Simulation summary

monoclinic ScSbO4 in #13 was studied in r²SCAN, averaged at 300 K, where its mean hole mass equals 3.04 mₑ.